PmPt2B2C (P4/mmm) was studied in linear response in r2SCAN, where its total EPC strength equals 0.91.

MgBeSe2 (I-42d) (temperature: 300) was studied in Boltzmann equation in r2SCAN+rVV10, where its directionally averaged lattice thermal conductivity κL at room temperature from the r2SCAN phonon BTE equals 18.59 W/m·K, its lattice thermal conductivity along the least conductive direction at room temperature (dispersion-corrected r2SCAN) equals 17 W/m·K, its κL,max/κL,min at room temperature (r2SCAN, BTE) equals 1.14, its average phonon broadening relative to mode frequency at room temperature from the BTE with the r2SCAN functional equals 0.59 % and its relative coherence contribution to the lattice thermal conductivity at room temperature (BTE, r2SCAN) equals 0.80 %.

Within r2SCAN+rVV10, BaBe8As2P4 (Immm) is found to have a formation energy per atom of -0.46 eV/atom.

Within DFT-r2SCAN, LaAcBe2O5 (Cc) is found to have a static dielectric constant ε0 of 32.3.

BHS (P63mc) (temperature: 300, grain: 20) was studied in Boltzmann equation in r2SCAN+rVV10, where its directionally averaged lattice thermal conductivity κL at room temperature from the r2SCAN phonon BTE equals 66.97 W/m·K, its smallest eigenvalue of the κL tensor at room temperature (r2SCAN-BTE) equals 2.23 W/m·K, its κL,max/κL,min at room temperature (r2SCAN, BTE) equals 44.64, its average phonon broadening relative to mode frequency at room temperature from the BTE with the r2SCAN functional equals 0.77 %, its relative coherence contribution to the lattice thermal conductivity at room temperature (BTE, r2SCAN) equals 0.16 % and its r²SCAN+rVV10 κl,avg at room temperature and grain size d = 20 nm equals 13.8 W/m·K.

The (10-14) face of calcite-type CrBO3 was studied in DFT-r2SCAN, where its specific surface energy equals 1.21 J/m2.

Sm3O4F (R-3m) was studied in DFT-r2SCAN, where its density equals 7.66 g/cm3 and its energy above the convex hull of competing phases equals 17 meV per atom.

Within r2SCAN+D4, BiAsO3 (Pc) is found to have a density of 7.13 g/cm3 and an energy above the convex hull of competing phases of 24 meV per atom.

Within AMSET without the carriers' screening of phonons (r2SCAN's bands fitted to HSE06's, with spin-orbit coupling), MgSnSb2 (I-42d) (temperature: 600, bands: hse06, carriers: holes, doping: 19) is found to have an AMSET-calculated hole mobility μh at 600 K of 116 cm²/(V s), an AMSET hole mobility along the second-best axis at 600 K of 111 cm²/(V s), a POP share of the total hole scattering rate at 600 K (pure crystal) of 86 %, a hole POP scattering rate at 600 K (undoped crystal) of 30.2 per ps, a hole mobility at p = 10¹⁹ cm⁻³ and 600 K (AMSET) of 79 cm²/(V s) and a p-type conductivity at p = 10¹⁹ cm⁻³ and 600 K (AMSET) of 127 S/cm.

Within DFT-r2SCAN, PbSi2O6 (P-31m) is found to have a bulk modulus K of 217 GPa.

Within DFT-HSE06, NaAg3In4S8 (R-3m) is found to have a formation energy per atom of -0.60 eV/atom.

Within DFT-r2SCAN, Ta4OsSi3 (I4/mcm) is found to have a density of 13.61 g/cm3, an energy above the convex hull of competing phases of 61 meV per atom, a cohesive energy Ec of 7.32 eV/atom and a DOS at the Fermi level of 0.53 per eV per atom.

Within DD-r2SCANH with spin-orbit coupling, CsRbMgGeTe4 (C2) is found to have a calculated band gap of 2.44 eV.

Within DFT-r2SCAN, the (1 2 1) face of PaSn4 (I4/m) is found to have a specific surface energy of 0.70 J/m2.

Within DFT-r2SCAN, AlN (Fm-3m) is found to have a modulus of rigidity of 240 GPa and a Young's modulus E of 558 GPa. Experiment gives AlN (P63mc) a shear modulus of 131 GPa (ceramic, average over several tests, plate impact tests). Experiment gives AlN (wurtzite, P63mc) a Young's modulus of 300 GPa (ceramic).

Within r2SCAN+rVV10, HgGeS (Cmc21) is found to have a calculated band gap of 0.39 eV.